Simulation summary

phenol adsorbed on bare cubic TaN(100), distorted, non-dissociative adsorption, θ = 0.65 nm⁻² / r2SCAN+rVV10 (remark: the thin slab distorts; the surface is metastable, as it has a lower form) / d_min(C_ads-Ta_surf) 2.31 angstrom / largest C-C bond length change upon adsorption 0.140 angstrom / largest change in d(C–O) from the free to the adsorbed molecule -0.017 angstrom